Simulation summary

reaction CuI* + Si(CH3)3* → Cu* + SiI(CH3)3* on Cu(111) | rev-vdW-DF2 (remark: close to its periodic image, so may depend on the cell's size; the saddle is only one stage's, and another may be higher; DFT didn't follow the whole path) | transition-state Cu–I bond length for the bond being broken 2.71 Å | I-Si bond length in the transition state (forming bond) 3.03 Å | magnitude of the TS imaginary frequency with the slab atoms held fixed 112 cm⁻¹ | net atomic Bader charges summed over the adsorbate in the transition state -0.01 e | E_ZPE(TS) − E_ZPE(IS) -0.01 eV